First-principles data

## La₂O₃ [R-3c]
HSE06 hybrid DFT results
formation energy per atom: -3.55 eV atom⁻¹
observed: La2O3 (hexagonal, P-3m1): formation enthalpy -428.7 kcal/mol (298.15 K)

## AgC2S2O6F6 [P-1], sheet, 1 layer
rVV10 results
formation energy per atom: -1.28 eV atom⁻¹

## ZrVSe4 [P21]
OFR2 results
remark: doubtful: it includes the strain energy of another functional's geometry
formation energy per atom: -0.94 eV atom⁻¹

## TiSiC₂ [P3m1]
WC results
remark: doubtful: it includes the strain energy of another functional's geometry
formation energy per atom: -0.14 eV atom⁻¹

## Hf₂PtSi₂ [P4/mbm]
r2SCAN meta-GGA results
formation energy per atom: -0.99 eV atom⁻¹

## V2MoSe6 [C2/m], sheet, 1 layer
DFT-LDA results
remark: doubtful: it includes the strain energy of another functional's geometry
formation energy per atom: -0.62 eV atom⁻¹

## ordered YAgSe₀.₂₅S₀.₇₅Te [Cm]
DFT-LDA results
remark: doubtful: it includes the strain energy of another functional's geometry
formation energy per atom: -1.18 eV atom⁻¹

## Ta₁₀IrPd [P-1]
DFT (PBEsol) results
formation energy per atom: -0.21 eV atom⁻¹

## Sr3PtAl3Sn2 [P-62m]
r2SCAN meta-GGA results
formation energy per atom: -0.63 eV atom⁻¹

## BaSr₂Si₃O₉ [R3m]
SevenNet-l3i5+D3(BJ) (machine-learned potential) results
formation energy per atom: -2.88 eV atom⁻¹

## Si3GeS8 [P1]
PET-MAD-S 1.6+D3(BJ) (machine-learned potential) results
formation energy per atom: -0.75 eV atom⁻¹

## Mn2Ni2PdCu [I4/mmm]
MACE-MPA-0 (machine-learned potential) results
formation energy per atom: -0.05 eV atom⁻¹

## V3C2 [Cmcm]
DFT (PBEsol) results
formation energy per atom: -0.60 eV atom⁻¹

## Ca₂Pd₂In [C2/c]
DFT-LDA results
remark: doubtful: it includes the strain energy of another functional's geometry
formation energy per atom: -0.74 eV atom⁻¹

## ordered Sc₂AgIn₀.₅Al₀.₅ [R-3m]
r2SCAN+D3(BJ)-ATM results
remark: doubtful: it includes the strain energy of another functional's geometry
formation energy per atom: -0.42 eV atom⁻¹

## spinel NiRh₂S₄
MACE-MPA-0 (machine-learned potential) results
formation energy per atom: -0.48 eV atom⁻¹

## coesite (SiO₂)
MACE-MPA-0 (machine-learned potential) results
formation energy per atom: -2.94 eV atom⁻¹
observed: formation enthalpy -906.31 kJ/mol (coesite, 298 K)

## TiNbO4 [Pmma]
N12 results
remark: doubtful: it includes the strain energy of another functional's geometry
formation energy per atom: -2.70 eV atom⁻¹

## ZrNb₄Mn₅ [P4/mmm]
PET-OMat-S (machine-learned potential) results
formation energy per atom: -0.13 eV atom⁻¹

## TiMoCo6Al4 [I4/mmm]
BEEF-vdW results
remark: doubtful: it includes the strain energy of another functional's geometry
formation energy per atom: -0.42 eV atom⁻¹

## IrRuRh3Pt2 [Cm]
PET-OMAD-S (machine-learned potential) results
formation energy per atom: -0.01 eV atom⁻¹

## Sc3ZnN [R-3c]
r2SCAN+D3(BJ) results
remark: doubtful: it includes the strain energy of another functional's geometry
formation energy per atom: -1.16 eV atom⁻¹

## MoRuGe₂ [P2₁]
LAK results
remark: doubtful: it includes the strain energy of another functional's geometry
formation energy per atom: -0.12 eV atom⁻¹

## Ta₂SbO₇F [Cmmm]
DFT-LDA results
formation energy per atom: -2.84 eV atom⁻¹

## NbMo₃Co₄Si₄ [Pm]
r2SCAN meta-GGA results
formation energy per atom: -0.49 eV atom⁻¹

## Sc₂Se₃ [P2₁/m]
DFT-LDA results
remark: doubtful: it includes the strain energy of another functional's geometry
formation energy per atom: -1.68 eV atom⁻¹

## Nb₄GeSe₈ [F-43m]
r2SCAN+SOC results
remark: doubtful: it includes the strain energy of another functional's geometry
formation energy per atom: -0.85 eV atom⁻¹

## ordered Cs₀.₅Rb₀.₅LaO₂ [P-6m2]
SevenNet-l3i5 (machine-learned potential) results
formation energy per atom: -2.61 eV atom⁻¹

## Mg₂ZnO₃ [Cmmm]
HSE06 hybrid DFT results
formation energy per atom: -2.34 eV atom⁻¹

## MgRuO₃ [P6₃22]
MACE-MPA-0 (machine-learned potential) results
formation energy per atom: -1.69 eV atom⁻¹

## Zn₂ZrGe₂ [Cmcm]
r2SCAN meta-GGA results
formation energy per atom: -0.35 eV atom⁻¹

## ordered In₀.₂₅Al₀.₇₅P₀.₅Sb₀.₅ [Cmm2]
DFT-LDA results
remark: doubtful: it includes the strain energy of another functional's geometry
formation energy per atom: -0.28 eV atom⁻¹